DFT results

r2SCAN+rVV10 gives Tl₄SiS₄ in Cc a density ρ of 6.67 g/cc, a signed distance to the hull of all other phases (positive above) of -26 meV/atom and a cohesive energy E_c of 3.57 eV atom⁻¹. In experiments on Tl4SiS4 (monoclinic), the density is 6.59 g/cm³ (calculated from lattice parameters, X-ray).
r2SCAN+rVV10 gives delafossite AgScO2 in R-3m a density ρ of 5.63 g/cc, a signed distance to the hull of all other phases (positive above) of -24 meV/atom and a cohesive energy E_c of 5.80 eV atom⁻¹.